Simulation summary

compound, symmetry, system, method, density of states within about 0.2 eV of the Fermi level [states/eV per atom]
Au3In, Pmmn, "(100) surface, 7.1 Å film", PW91, 0.436